crystal  symmetry  method  result
monoclinic C₉H₇AgN₂  P2₁  r²SCAN+rVV10 shifted to the HSE06 gap  onset of direct absorption at 1 per μm 3.79 eV; calculated onset above band gap 0.02 eV; onset of direct absorption at 10 per μm 4.01 eV; direct absorption at 589 nm 0.00 per μm; efficiency of an ideal solar cell 0.5 μm thick by direct absorption 0.3 %
monoclinic NiCoP₂S₆  C2  r²SCAN+rVV10  bulk modulus 39 GPa
MgNiGeO4  Imma  r²SCAN+U  elastic constant (C11) 269 GPa; elastic constant (C12) 80.5 GPa; elastic constant (C13) 156 GPa; elastic constant (C22) 331 GPa; elastic constant (C23) 135 GPa; elastic constant (C33) 256 GPa
rhombohedral TaNbAuC  R3m  DFT (r2SCAN)  states at the Fermi level per eV per atom of its element (Ta 5d) 0.87; states at the Fermi level per eV per atom of its element (Nb 4d) 1.05; states at the Fermi level per eV per atom of its element (Au 5d) 0.21; states at the Fermi level per eV per atom of its element (C 2p) 0.12
TiNbFe2  P4/mmm  DFT (r2SCAN)  volume 14.0 Å³ per atom
orthorhombic LaMgNiIn₃  Pmma  DFT (r2SCAN)  absorption of a small sphere in water (400 to 700 nm) 13 μm²/μm³; absorption of a small sphere in water (700 to 1350 nm) 2.7 μm²/μm³
monoclinic LaYO₃ (lanthanum yttriate)  P2₁/m  DFT (r2SCAN)  nearest neighbours (Y–O) 2.15 Å; nearest neighbours (La–O) 2.38 Å
tetragonal Rb₂Mg₂InCl₇  I4/mmm  r²SCAN+rVV10  distance to the next valence band 0.72 eV